Ti8N3O [No. 12], neutral N self-interstitial (N_i), 36-atom simulation cell
functional: PBEsol
DOS near E_F (about ±0.4 eV): 0.640 states/eV per atom

MgAs2P2 [No. 14]
functional: r2SCAN
direction-averaged hole mass m_h (harmonic mean): 0.301 m0
median optical transition energy E_med: 4.348 eV
mixing enthalpy with respect to P21/c MgP4 and P21/c MgAs4: 36.20 meV per atom